DFT results

When NaNiH3 (Pm-3m) is calculated with HSE06 hybrid DFT, the calculated band gap is 2.2 eV.